{"formula": "Ge5O6Sn", "case": "isolated sheet", "xc": "DFT-PBE", "remark": "doubtful", "ionization potential [eV]": 5.42}
{"formula": "WMoSe4", "case": "sheet, -1% biaxial strain in its plane", "xc": "SCAN", "ionization potential [eV]": 5.37}
{"formula": "CdMoO6Se", "case": "isolated sheet, under an in-plane biaxial strain of +1%", "xc": "DFT (LDA)", "ionization potential [eV]": 8.69}
{"formula": "ordered Sc2Te1.5Se1.5", "case": "isolated sheet", "xc": "LAK", "ionization potential [eV]": 5.83}
{"formula": "BiSbSc2Se4Te2", "case": "isolated sheet, under an in-plane biaxial strain of +2%", "xc": "WC", "remark": "doubtful", "ionization potential [eV]": 4.57}
{"formula": "S2W", "case": "isolated sheet, under an in-plane biaxial strain of -0.5%", "xc": "DFT-PBE", "ionization potential [eV]": 5.69}
{"formula": "SnBiInTe4", "case": "sheet", "xc": "DFT-PBEsol", "remark": "doubtful", "ionization potential [eV]": 4.78}
{"formula": "Ge2S5SbY", "case": "isolated sheet", "xc": "SCAN", "remark": "doubtful", "ionization potential [eV]": 5.71}
{"formula": "S2Sn", "case": "isolated sheet", "xc": "HSE06@PBE", "ionization potential [eV]": 7.28}
{"formula": "PtS2Se2Zr", "case": "isolated sheet, under an in-plane biaxial strain of +1.6%", "xc": "HSE06@PBE", "remark": "doubtful", "ionization potential [eV]": 6.38}
{"formula": "Hf4S5Se3", "case": "sheet", "xc": "DFT-PBEsol", "ionization potential [eV]": 5.90}
{"formula": "WMoTe4", "case": "sheet, +1% biaxial strain in its plane", "xc": "PBE0@PBE", "ionization potential [eV]": 5.32}
{"formula": "GaSSeTl", "case": "isolated sheet", "xc": "DFT-PBEsol", "remark": "doubtful", "ionization potential [eV]": 6.69}
{"formula": "BN", "case": "isolated sheet, under an in-plane biaxial strain of +2.4%", "xc": "DFT-r2SCAN", "ionization potential [eV]": 6.13}
{"formula": "ordered GeS0.5Se0.5", "case": "isolated sheet", "xc": "DFT-HSE06", "ionization potential [eV]": 4.54}
{"formula": "CdF2", "case": "isolated sheet, under an in-plane biaxial strain of +1%", "xc": "DFT (LDA)", "ionization potential [eV]": 8.79}
{"formula": "BiGeSbTe4", "case": "isolated sheet", "xc": "DFT-r2SCAN", "remark": "doubtful", "ionization potential [eV]": 5.25}
{"formula": "SbScTe3", "case": "isolated sheet", "xc": "DFT-PBE", "ionization potential [eV]": 5.29}
{"formula": "ordered PbS0.5Se0.5", "case": "isolated sheet", "xc": "DFT-PBEsol", "ionization potential [eV]": 4.29}
{"formula": "ZrSnS2Se2", "case": "sheet", "xc": "DFT-r2SCAN", "remark": "doubtful", "ionization potential [eV]": 6.44}
{"formula": "GaSe", "case": "isolated sheet", "xc": "DFT-PBE", "ionization potential [eV]": 5.82}
{"formula": "O2PbSn", "case": "isolated sheet, uniaxially strained in-plane by +2%, normal to a shortest lattice vector", "xc": "DFT-HSE06", "ionization potential [eV]": 5.18}
{"formula": "ordered In0.5Ga0.5S", "case": "isolated sheet, constrained to the InGaSe2 lattice", "xc": "DFT-r2SCAN", "remark": "doubtful", "ionization potential [eV]": 6.41}
{"formula": "O3P2", "case": "isolated sheet", "xc": "DFT-HSE06", "ionization potential [eV]": 7.20}